Simulation summary

| crystal | space group | functional | remark | energy relative to the composition-weighted average of NbCoGe and NbCoSi in their F-43m forms [meV per atom] |
|---|---|---|---|---|
| cubic Co4Nb4Si3Ge | P-43m | HSEsol | doubtful: it includes the strain energy of another functional's geometry | 0.481 |